compound; space group; system; functional; remark; result
MgZnSe2; P-4m2, #115; point defect Sb(Se), an ordered alloy, in the growth that favours it most, with chemical potentials relative to the elements of 0 eV for Sb and -1.54 eV for Se; r2SCAN+rVV10 with HSE06 band edges; "an unsure finite-size correction; not checked against measurements"; formation energy at the VBM for charge state +3 0.41 eV
hafnium zirconate; Cmmm, #65; point defect Y(Hf), in the growth that favours it most, with chemical potentials relative to the elements of -8.3 eV for Y and -9.21 eV for Hf; r2SCAN with HSE06 band edges; "the host itself is unstable; the chemical potentials are unsure; not checked against measurements"; formation energy at the VBM for charge state +1 2.06 eV
hafnon (hafnium(IV) silicate); -; point defect Se(O), with the pure elements as reservoirs; HSE; not checked against measurements; formation energy at the VBM for charge state -2 19.09 eV
wurtzite beryllium monoxide; -; point defect Au(Be), in the growth that favours it most, with chemical potentials relative to the elements of 0 eV for Au and -4.85 eV for Be; r2SCAN with HSE06 band edges; "not converged with the cell's size; an unsure finite-size correction; not checked against measurements"; "formation energy at the VBM for charge state +3 2.90 eV; formation energy at the VBM for charge state +2 2.39 eV; formation energy at the VBM for charge state -3 25.74 eV"
Al7BN8; Cm, #8; point defect Mo(i), an ordered alloy, in the growth that favours it most, with chemical potentials relative to the elements of 0 eV for Mo; r2SCAN with HSE06 band edges; "a lower state may be missing; not checked against measurements"; "formation energy at the VBM for charge state +2 0.27 eV; formation energy at the VBM for charge state +1 1.99 eV; formation energy at the VBM for charge state 0 4.40 eV; formation energy at the VBM for charge state -1 8.60 eV; formation energy at the VBM for charge state -2 13.30 eV; formation energy at the VBM for charge state -3 18.36 eV"
antimonselite (diantimony triselenide); -; point defect B(i), in the growth that favours it most, with chemical potentials relative to the elements of -0.08 eV for B; r2SCAN+rVV10 with HSE06 band edges; "a lower state may be missing; not checked against measurements"; "formation energy at the VBM for charge state +3 -0.82 eV; formation energy at the VBM for charge state +2 -0.05 eV; formation energy at the VBM for charge state +1 0.21 eV; formation energy at the VBM for charge state -1 2.60 eV; midgap formation energy 0.91 eV"
antiferroelectric lead(II) zirconate; -; point defect As(i), in the growth that favours it most, with chemical potentials relative to the elements of -0.07 eV for As; r2SCAN with HSE06 band edges; "a lower state may be missing; an unsure finite-size correction; not checked against measurements"; formation energy at the VBM for charge state +5 -5.87 eV
Mg3CdTe4; P-43m, #215; point defect Ag(Mg), an ordered alloy, in the growth that favours it most, with chemical potentials relative to the elements of -0.08 eV for Ag and -1.96 eV for Mg; r2SCAN+rVV10 with HSE06 band edges; not checked against measurements; "formation energy at the VBM for charge state +1 0.73 eV; formation energy at the VBM for charge state -1 1.78 eV; midgap formation energy 0.40 eV"